Computed values

Within DFT (PBE), Li$_6$NBr$_3$ in #87 (started as Cm) is found to have a calculated smallest direct gap of 2.382 eV.